Simulation summary

DFT (PBEsol) gives the band of the bend of OH bonded to Si (one mode per cell) at the reacting site before the step Hf-O-H* + SiCl4 → Hf-O-SiCl3* + HCl (earlier: HfCl4 binds at O-H and loses Cl as HCl, then H2O replaces the grafted group's Cl with OH, releasing HCl (three times)) on α-cristobalite SiO2(101) slab bearing 4.9 single silanols (≡Si-OH) per square nanometer of surface (1.6 nm² surface cell) (remark: not checked against measurements) an infrared band strength per cell for out-of-plane polarisation of 21 km/mol.
DFT (PBEsol) predicts that the band of the rock of CH3 bonded to N (mixed with the antisymmetric deformation of CH3 bonded to N; the highest in wavenumber of 3 such; 3 modes per cell) at the reacting site after the step O-H* + Hf(NMe2)4 → O-Hf(NMe2)3* + HNMe2 on Ge(100)-2×1 saturated with one OH and one H per dimer (OH groups aligned on one side of the row) (1.3 nm² surface cell) (remark: not checked against measurements; the product may have lower forms; rough, from few k-points) has an IR intensity per cell summed over both in-plane directions of 150 km/mol.
DFT (PBEsol) gives the band of the Si-H stretch of SiH3 bonded to Si (3 modes per cell) at the reacting site after the step SiH4(g) → SiH3* + H* (at two bonded surface atoms (bare Si and bare Si)) on Si(110) covered with hydrogen except at the reacting site (1.3 nm² surface cell) (remark: not checked against measurements; the product may have lower forms) an infrared band strength per cell for out-of-plane polarisation of 25 km/mol.
DFT (PBEsol) gives the band of the bend of NH bonded to three Ga (the lower in wavenumber of 2 such; 2 modes per cell) on OH/H-terminated GaN(10-10) (one OH on each surface Ga, one H on each surface N) (1.0 nm² surface cell) (remark: not checked against measurements) an infrared band strength per cell for out-of-plane polarisation of 1.8 km/mol.
DFT (PBEsol) gives the band of the torsion of CH3 bonded to N (mixed with the torsion of CH3 bonded to C; 2 modes per cell) at the reacting site after the step N-H* + Hf(NEtMe)4 → N-Hf(NEtMe)3* + HNEtMe on β-Si3N4(0001) with surface densities of 6.0 nm⁻² for NH2 and 6.0 nm⁻² for NH (1.5 nm² surface cell) (remark: not checked against measurements; the product may have lower forms; less sure, as it couples to atoms that were held) an infrared band strength per cell for out-of-plane polarisation of 4.4 km/mol.
DFT (PBEsol) predicts that the band of the rock of SiH3 bonded to Si (2 modes per cell) at the reacting site after the step Si2H6(g) → Si2H5* + H* (at the two atoms of one dimer (bare Si and bare Si)) on clean Si0.25Ge0.75(001)-2×1 (2.5 nm² cell) (remark: not checked against measurements; the product may have lower forms) has an infrared band strength per cell for out-of-plane polarisation of 1.8 km/mol.
r²SCAN+rVV10 gives the band of the Si-O stretch of O bonded to two Al and Si (mixed with the skeletal bend at Si bonded to three C and O; one mode per cell) at the reacting site after the step O-H* + SiMe3Cl → O-SiMe3* + HCl on hydroxyl-covered (0001) face of alpha-Al2O3 with 15.3 bridged OH groups/nm² (1.4 nm² surface cell) (remark: not checked against measurements; the product may have lower forms) an infrared band strength per cell for out-of-plane polarisation of 180 km/mol.
DFT (PBEsol) gives the band of the N-H stretch of hydrogen-bonded NH3 bonded to Al (the higher in wavenumber of 2 such; 3 modes per cell) on AlN(0001) slab with its topmost Al atoms present as 75% Al–NH2 and 25% Al–NH3 (1.0 nm² surface cell) (remark: not checked against measurements; the slab has an unscreened polarization field; rough, from few k-points) an IR intensity per cell summed over both in-plane directions of 2800 km/mol.
rev-vdW-DF2 gives the band of the bend of OH bonded to two Hf (mixed with the Hf-O stretch of OH bonded to two Hf; the 3rd highest in wavenumber of 3 such; one mode per cell) at the reacting site before the step O-HfCl3* + H2O → O-HfCl2(OH)* + HCl (earlier: HfCl4 binds at O-H and loses Cl as HCl) on hydroxylated monoclinic HfO2(-111), with 2.3 terminal OH and 2.3 bridging OH per nm² (1.3 nm² cell) (remark: not checked against measurements) an infrared band strength per cell for out-of-plane polarisation of 16 km/mol.